{"compound": "tetragonal cadmium tetraphosphide", "space_group": "P4_12_12, No. 92", "method": "GGA-PBEsol", "energy of formation [eV/atom]": -0.08}
{"compound": "SnSi4C5", "space_group": "Imm2", "method": "MACE-MPA-0 (machine-learned potential)", "energy of formation [eV/atom]": -0.02}
{"compound": "Ca3TiMn2O9", "space_group": "P-3m1", "method": "PBE+U", "energy of formation [eV/atom]": -2.78}
{"compound": "SrCaZr2O6", "space_group": "P4/mmm", "method": "MACE-MPA-0 (machine-learned potential)", "energy of formation [eV/atom]": -3.29}
{"compound": "1T-tantalum(IV) selenide", "method": "optB88-vdW", "energy of formation [eV/atom]": -0.83}
{"compound": "tetragonal MgMnTe2", "space_group": "P-4m2, No. 115", "method": "TPSS", "remark": "doubtful: it includes the strain energy of another functional's geometry", "energy of formation [eV/atom]": -0.53}
{"compound": "trigonal CPbSiSn", "space_group": "P3m1, No. 156", "method": "LDA", "remark": "doubtful: it includes the strain energy of another functional's geometry", "energy of formation [eV/atom]": 0.48}
{"compound": "ZnSnO2", "space_group": "P4mm", "method": "rev-vdW-DF2", "energy of formation [eV/atom]": -1.27}